{"formula": "cubic Y2O3", "case": "Si–vacancy defect pair (Si_Y–V_O), charge -1, C1 symmetry", "xc": "r²SCAN", "mean distance from Si to 2 O neighbours (for the defect's Si) [Å]": 1.725, "net spin moment [μB]": 0}